According to r²SCAN + T-matrix and Boltzmann transport, substitutional B on the N site in aluminum nitride (AlN) (B shifted off its lattice site (interstitial-like, adjacent vacancy), net defect charge +4, no phonon scattering by carriers, direction-averaged) (remark: this method missed its lab check on dopants that give free carriers; the defect's scattering is probably a little low) has a lattice thermal conductivity (LTC) with 1 × 10^17 defects/cm^3 at T = 300 K of 343 W/(m K), a phonon thermal conductivity at 300 K and a defect density of 1 × 10¹⁸ cm⁻³ of 329 W/(m K), a phonon contribution to the thermal conductivity at 300 K with 1 × 10¹⁹ defects per cm³ of 250 W/(m K), a κ_ph (T = 300 K, N_def = 1 × 10²⁰ cm⁻³) of 111 W/(m K) and a 300 K lattice thermal conductivity at a defect density of 1E21 cm-3 of 36.1 W/(m K). According to PBE0-D3(BJ)//ωB97X-D3(BJ), the gas-phase dissociative ionization e⁻ + BF3(py) → BF3⁺ + pyridine + 2 e⁻ (py: pyridine) (remark: not checked against measurements) has a thermodynamic threshold energy at 0 K of 16.09 eV. At the rev-vdW-DF2 level, the reaction HCN* → CN* + H* on Al/Rh-terminated RhAl(110) (remark: not checked against measurements) shows a reaction energy for separately adsorbed reactants and products of -0.16 eV. According to r2SCAN meta-GGA, an H atom (neighbours In at 1.87 Å (which has 5 O), In at 2.33 Å (6 O); nearest O at 2.65 and 2.71 Å) at interstitial H (charge -1; as H on metal; nearest metals In at 1.9 Å, In at 2.3 Å, In at 2.7 Å, In at 3.2 Å and Ga at 3.4 Å) in amorphous In-Ga-O with In:Ga = 1:1 (remark: such values missed their lab check, which had only other elements; a learned potential made the glass; usually not the lowest form at this charge) has a ²H C_Q of 0.041 MHz and an electric field gradient asymmetry parameter of 0.29. At the PBE0-D3(BJ) level, gaseous CoCp(CO)(CNMe) (CNMe: methyl isocyanide) shows a shortest Co-C distance, centre to ligand of 1.712 Å, a max. Co-C bond length (central atom to ligand) of 2.100 Å, an IAO partial charge of the central Co atom of 0.64 e and a QTAIM charge on the central Co of 0.60 e. According to RPBE//rev-vdW-DF2, CH3CCHC(CH3)O* → CH3CCHCCH3* + O* on the Al-terminated RuAl(100) surface (remark: not checked against measurements) has a reaction energy for separately adsorbed reactants and products of -0.37 eV. At the ωB97M-V//r²SCAN+rVV10 level, atomic N adsorbed on α-cristobalite SiO2(101) with 4.9 Si-CH3 per nm² (coverage 0.61 per nm², reacted: CH3N (with CH3 from the surface, on Si)) (remark: not checked against measurements; other products may be lower) shows a reactive adsorption energy from the gas (negative if exothermic) of -3.64 eV. According to DFT-LDA, RP-phase Sr2TiO4 (I4/mmm phase, (001) film, biaxial strain of -1%) (remark: not checked against measurements) has a strain energy with respect to the stress-free structure of 17.8 meV per formula unit and an average in-plane stress (tensile positive) of -3.2 GPa. At the PBE0-D3(BJ)//ωB97X-D3(BJ) level, the reactant complex for HfI4 + SiH(OSiH3)3 → Hf(Si(OSiH3)3)I3 + HI in the gas phase (singlet; second reactant: a molecular model of a hydride; surface modeled: silica) (remark: not checked against measurements) shows an enthalpy relative to the separated reactants at 298 K of -38.6 kJ mol⁻¹. According to spin-polarized r²SCAN+rVV10 on geometries relaxed without spin, a shorted capacitor of polar (Pca21) Hf0.5Zr0.5O2 (001) between Ti-ended TiN(111) electrodes (8 cation planes thick, ordered alloy, rock-salt TiN strained to fit the film, abrupt single-domain model, polarization counted from cubic fluorite, with 1/2 O added for each outermost cation at its top interface, at the bottom electrode) (remark: the same calculation in r2SCAN+rVV10 missed its lab check; includes any change in the interface's bonding) has a change in electron barrier height on polarisation reversal (pointing away from the electrode minus towards it) of 0.34 eV. According to r²SCAN+rVV10, a 2-atom iridium nucleus on the surface of monolayer WS2 (before reaction with the surface) (remark: this method missed its lab check; rests on an intact structure that is metastable against reacting with the surface; the flat form isn't level) has an energy of the heaped or upright form less the flat-lying form of -0.10 eV. At the r²SCAN+rVV10//rev-vdW-DF2 level, the reaction RuCl2(CO)3(g) + H2O(g) → Ru(s) + 3 CO(g) + 1/2 O2(g) + 2 HCl(g) (remark: this method missed its lab check, putting depositions too far uphill) shows a reaction energy without zero-point or thermal corrections of 4.92 eV, a Gibbs reaction energy at 200 °C, all gases at 1 bar each of 2.32 eV, a Gibbs reaction energy at 300 °C, all gases at 1 bar each of 1.85 eV and a Gibbs reaction energy at 400 °C, all gases at 1 bar each of 1.39 eV.